Task: estimate the r2SCAN result for an O atom (bonded to 3 In; 3.34 Å from the defect) at an O vacancy (charge 0; the missing O was bonded to 3 In and 1 Ga; nearest metals In at 1.5 Å, In at 2.1 Å, In at 2.4 Å, Ga at 2.8 Å and In at 3.7 Å) in non-crystalline InGaZnO4 formed by cooling at 270 kelvin per picosecond (remark: such values missed their lab check; a learned potential made the glass).
Answer: C_Q (e²qQ/h) of ¹⁷O 4.40 MHz and quadrupolar asymmetry parameter ηQ 0.36